HSE06 predicts that the N-In pair (NO–InZn) in ZnO (charge +1, spin 1/2, about C1 symmetry, nucleus: Zn with 3 O at 1.95 to 1.99 Å and 1 N at 1.99 Å, 1.99 Å from the atom with the most spin) (remark: the isotropic part lacks core polarization) has a ⁶⁷Zn HFC tensor eigenvalue of least magnitude of -6.67 MHz, a ⁶⁷Zn HFC tensor eigenvalue of intermediate magnitude of -15.2 MHz and a ⁶⁷Zn principal hyperfine coupling constant (largest in magnitude) of -20.5 MHz.